First-principles data

Cu16Si8OSe16S7 (Pm) by r2SCANh => formation energy -0.49 eV/atom
sulvanite Cu3NbTe4 (P-43m) by r2SCAN+rVV10 => formation energy -0.33 eV/atom
Cs3AcF6 (P21/c) by DFT (r2SCAN) => formation energy -3.51 eV/atom
Na2Pb3S4 (R-3m) by r2SCAN+rVV10 => formation energy -0.85 eV/atom